Calculated properties

Formula & Case & Theory & Remark & Result \\
\hline
P-4m2 phase of GaAlAs$_{2}$ with cadmium substituted for 6.25% of its gallium atoms (6.8×10²⁰ dopants per cm³) & ordered alloy supercell, periodic charge-neutral doping, pristine r2SCAN lattice constants, SOC not included & TASK on r2SCAN geometries & not checked against measurements & band velocity relative to the undoped band's (corrected for the array's band folding, at the Fermi surface) 0.93; spectral weight kept by the unfolded band (at the Fermi surface) 85 %; share of the band on Cd (at the Fermi surface) 4.4 %; share of the band on the replaced atom before doping (at the Fermi surface) 0.9 % \\
3C-SiC (F-43m) with Se on 6.25% of the C sites (3.0×10²¹ cm⁻³) & periodic array of neutral dopants, at the undoped r2SCAN lattice, no spin-orbit coupling & r²SCAN & not checked against measurements & band velocity relative to the undoped band's (corrected for the array's band folding, at the Fermi surface) 1.02; spectral weight kept by the unfolded band (at the Fermi surface) 76 %; share of the band on Se (at the Fermi surface) 5.1 %; share of the band on the replaced atom before doping (at the Fermi surface) 1.3 % \\
Zn2SnO4 (P4122) with Ti on 6.25% of the Zn sites (1.5×10²¹ cm⁻³) & periodic array of neutral dopants, site beside 6 O, at the undoped r2SCAN lattice, site symmetry 2, no spin-orbit coupling & HSE06 on r2SCAN geometries & not checked against measurements & band velocity relative to the undoped band's (corrected for the array's band folding, at the Fermi surface) 1; spectral weight kept by the unfolded band (at the Fermi surface) 98 %; share of the band on Ti (at the Fermi surface) 1.2 %; share of the band on the replaced atom before doping (at the Fermi surface) 1.1 % \\
2H-stacked MoS$_{2}$ (P63/mmc) in which oxygen substitutes for 1% of the sulfur atoms (impurity density 3.7×10²⁰ cm⁻³) & periodically doped bulk layered solid, neutral dopants, cell held at the pristine r2SCAN+rVV10 size and shape, no spin-orbit interaction & r2SCAN on r2SCAN+rVV10 geometries & not checked against measurements & band velocity relative to the undoped band's (corrected for the array's band folding, conduction band, at the level that one electron per dopant would reach) 0.97; spectral weight kept by the unfolded band (conduction band, at the level that one electron per dopant would reach) 98 %; share of the band on O (conduction band, at the level that one electron per dopant would reach) 0.2 %; share of the band on the replaced atom before doping (conduction band, at the level that one electron per dopant would reach) 0.3 % \\
rhombohedral (R3m) InGaZnO$_{4}$ in which 6.25% of the Ga is replaced by Sc ([Sc] = 7.7×10²⁰ cm⁻³) & layered Ga/Zn ordering, periodically repeated neutral impurities, r2SCAN lattice of the pure host crystal, spin-orbit coupling not included & LAK on r2SCAN geometries & not checked against measurements & band velocity relative to the undoped band's (corrected for the array's band folding, conduction band, at the level that one electron per dopant would reach) 0.98; spectral weight kept by the unfolded band (conduction band, at the level that one electron per dopant would reach) 98 %; share of the band on Sc (conduction band, at the level that one electron per dopant would reach) 0.4 %; share of the band on the replaced atom before doping (conduction band, at the level that one electron per dopant would reach) 1.0 % \\
α-Ga$_{2}$O$_{3}$ (R-3c) doped with Zr on 3.12% of the Ga sites (1.3×10²¹ cm⁻³) & periodic neutral impurities, r2SCAN lattice of the undoped host, spin-orbit coupling neglected & r²SCAN & not checked against measurements & band velocity relative to the undoped band's (corrected for the array's band folding, at the Fermi surface) 0.95; spectral weight kept by the unfolded band (at the Fermi surface) 94 %; share of the band on Zr (at the Fermi surface) 2.3 %; share of the band on the replaced atom before doping (at the Fermi surface) 1.6 % \\
rutile GeO$_{2}$:Sb (P42/mnm) with Sb_Ge on 4.17% of Ge sites, 1.5×10²¹ cm⁻³ & periodic neutral impurities, r2SCAN lattice of the undoped host, spin-orbit coupling neglected & LAK on r2SCAN geometries & not checked against measurements & band velocity relative to the undoped band's (corrected for the array's band folding, at the Fermi surface) 1.02; spectral weight kept by the unfolded band (at the Fermi surface) 92 %; share of the band on Sb (at the Fermi surface) 8.9 %; share of the band on the replaced atom before doping (at the Fermi surface) 2.4 % \\
GaN in the P63mc structure containing 6.1×10²⁰ indium impurities per cubic centimeter on 1.39% of the gallium lattice positions & periodic neutral impurities, r2SCAN lattice of the undoped host, spin-orbit coupling neglected & TASK on r2SCAN geometries & not checked against measurements & band velocity relative to the undoped band's (corrected for the array's band folding, conduction band, at the level that one electron per dopant would reach) 0.99; spectral weight kept by the unfolded band (conduction band, at the level that one electron per dopant would reach) 99 %; share of the band on In (conduction band, at the level that one electron per dopant would reach) 1.4 %; share of the band on the replaced atom before doping (conduction band, at the level that one electron per dopant would reach) 0.5 % \\